{"formula": "Ga4Al2N5P", "sg": "Cm", "case": "at 6 GPa", "xc": "r2SCAN meta-GGA", "strong-absorption onset (α = 10 μm⁻¹) [eV]": 3.905, "reflectance at 589 nm [%]": 19.53, "589 nm refractive index": 2.583, "extinction coefficient at 589 nm": 0.027, "193 nm refractive index": 2.883, "extinction coefficient at 193 nm": 1.458}
{"formula": "ZrNbI6", "sg": "P-31m", "xc": "rev-vdW-DF2", "remark": "doubtful: a missing or small moment may come from starting with too little spin, or none", "D(E) averaged from about 0.2 eV below to about 0.2 eV above E_F [states/eV per atom]": 0.908}
{"formula": "MgTe", "sg": "R-3m", "xc": "rev-vdW-DF2", "orientationally averaged effective hole mass (harmonic average) [mₑ]": 0.425, "modulus of rigidity (Hill average) [GPa]": 8.69, "polycrystalline Young's modulus (Hill) [GPa]": 22.63, "elastic stiffness c11 [GPa]": 51.53, "elastic stiffness c12 [GPa]": 26.76}
{"formula": "Ga3AlO6", "sg": "R3", "case": "biaxially strained by +3% in the (0001) plane, cell otherwise fixed", "xc": "CHGNet 0.3.0 (machine-learned potential)", "strain energy [meV atom⁻¹]": 24.57, "average of the two in-plane principal stresses (tension taken as positive) [GPa]": 12.45}
{"formula": "V2SnHf2Se10", "sg": "P-3m1", "xc": "rVV10", "crystallographic density D_x [g cm⁻³]": 6.235, "mean nearest-neighbour (NN) spacing [Å]": 2.656, "a-axis length [Å]": 3.724, "unit-cell edge length c [Å]": 30.32, "⟨d_NN⟩ (Sn site, 6-fold coordination) [Å]": 2.727}
{"formula": "La2CdO4", "sg": "Cmce", "case": "on the lattice of La2CuO4", "xc": "HSE06 hybrid DFT", "theoretical energy gap [eV]": 2.27}
{"formula": "Mn3Sn2", "sg": "Pnma", "case": "+5.4% shear strain between [100] and [010]", "xc": "DFT-LDA", "net magnetic moment μ [μ_B/atom]": 1.20}
{"formula": "Ga5In2PSb6", "sg": "R3m", "case": "at 1.5 GPa", "xc": "r2SCAN meta-GGA", "average volume per atom [Å^3/atom]": 28.6}